DFT results

crystal; system; method; remark; thermodynamic threshold (T = 0 K) [eV]
gas-phase dissociative ionization e⁻ + EtNH2 → NH2CH2CH2⁺ (rearranged) + H + 2 e⁻; parent molecule: ethylamine; PBE0-D3(BJ)//ωB97X-D3(BJ); -; 9.43
the gas-phase dissociative electron attachment e⁻ + GaFBr2 → GaFBr + Br⁻; -; PBE0-D3(BJ)//ωB97X-D3(BJ); not checked against measurements; 0.22